DFT results

Within r2SCAN, LaVOTe₂ [C2/m] is found to have a net moment of 0.44 μB per atom.
C₂₀S₂F₁₄ [C2/m] was studied in r2SCAN+rVV10, where its computed least direct gap equals 2.14 eV.
The 119Sn Mössbauer spectrum of CaSnP [P4/nmm] was studied in r2SCAN+rVV10, where its isomer shift against CaSnO3 or SnO2 (Sn) equals 2.23 mm/s, its quadrupole splitting (Sn) equals 1.20 mm/s, its field gradient Vzz (Sn) equals -14.5 ×10²¹ V/m² and its field gradient's asymmetry (Sn) equals 0.00.
CuC₂O₂N₂H₁₀Cl₂ [P1̄] was studied in HSE06, where its computed least direct gap equals 3.54 eV.
Within r2SCAN+rVV10, Cs₃KTl₂Br₆ [C2/m] is found to have a mean Bader basin volume (Cs) of 40.1 Å³, a mean Bader basin volume (K) of 22.6 Å³, a mean Bader basin volume (Tl) of 34.3 Å³ and a mean Bader basin volume (Br) of 45.2 Å³.
Within r2SCAN+rVV10, Rb₂KUS₄ [P2/m] is found to have an energy of formation of -1.59 eV per atom.
Within r2SCAN+rVV10, Ba₂IrSnN [P4/mmm] is found to have a plasma frequency of 4.19 eV, a rms Fermi velocity of 5.11 ×10⁵ m/s, a resistivity times mean free path of 16.7 ×10⁻¹⁶ Ω m², a lowest plasma frequency of 3.53 eV, a highest plasma frequency of 5.27 eV and a resistivity times mean free path along best axis of 11.6 ×10⁻¹⁶ Ω m².
Within HSE06, NaCd₂ScCl₈ [P2/m] is found to have a computed band gap of 4.76 eV.